At the optB88-vdW//rev-vdW-DF2 level, Mo(N(CH3)2)4 adsorbed on Mo(110) precovered with 3.4 N(CH3)2 per nm² (1.75 nm² cell) (remark: the same calculation in rev-vdW-DF2 missed its lab check on clean surfaces; an adsorbed state may be short-lived) shows a weakening of adsorption relative to the clean surface (positive if weaker) of 3.06 eV.
At the optB88-vdW//rev-vdW-DF2 level, Ru(cyclo[CH2CHCHCHCHCH])(CO)3 adsorbed on Ru(0001) precovered with 10.1 O per nm² (1.59 nm² cell) (remark: the same calculation in rev-vdW-DF2 missed its lab check on clean surfaces; an adsorbed state may be short-lived) shows a weakening of adsorption relative to the clean surface (positive if weaker) of 2.12 eV.